DFT results

A surface O atom (bonded to 2 Si, and to Al of the adsorbate; 3.0 Å below the adsorbate-free surface's top heavy atom) beside the adsorbed product of the step O-H* + AlMe3 → O-AlMe2* + CH4 on dehydrated a-SiO2 (strained, exposed Si sites, 1.4 free OH nm⁻²) (0.69 nm⁻² coverage) was studied in r2SCAN+rVV10 (remark: one small patch, and a learned potential made the glass; the surface is metastable, as it has a lower form; the product may have lower forms), where its length of the shortest oxygen–silicon bond equals 1.70 Å, its distance from O to its farthest bonded Si neighbor equals 1.71 Å and its d(O–Al_ads) equals 2.19 Å.